Simulation summary

## AgZnGaS3 (space group Cm, monoclinic), +2% equibiaxial strain in (001), other strain components zero
r2SCAN results
energy relative to the unstrained cell: 7.404 meV/atom
mean in-plane stress, positive in tension: 2.861 GPa

## CoPtNi6Si8 (space group Pm, monoclinic), -2% biaxial strain parallel to (001)
GFN1-xTB (tight binding) results
remark: doubtful: it relaxed to a cell whose proportions differ from the given one's by over 8%
energy relative to the unstrained cell: 2.771 meV/atom
mean in-plane stress, positive in tension: -2.113 GPa